Computed values

crystal & system & theory & remark & ²⁹Si isotropic hyperfine coupling constant [MHz] & axial spin-dipolar term b of the ²⁹Si A-tensor (A∥ = a$_{iso}$ + 2b) [MHz] \\
\hline
4H-silicon carbide & As replacing Si paired with Be replacing Si, 4H polytype, charge 0, spin 1/2, on the hexagonal site of Si and the quasi-cubic site of Si, about C1 symmetry, nucleus: Si with 4 C at 1.86 to 1.90 Å, 1.86 Å from the atom with the most spin, the highest in isotropic coupling's size of 3 such & r2SCAN on HSE06 geometries & the isotropic part lacks core polarization & 27.0 & -0.97 \\
silicon & substitutional Au atom paired with a substitutional In atom, charge -1, spin 1/2, about Cs symmetry, nucleus: Si with 4 Si at 2.35 to 2.37 Å, 2.36 Å from the atom with the most spin, mean of 2 alike & DD-PBE0 on HSE06 geometries & the isotropic part lacks core polarization & -12.3 & -3.50 \\